HSE06 hybrid DFT run on BiMgCs [P4/nmm], (100) facet, film 10.0 angstroms in thickness finished: calculated band gap = 1.04 eV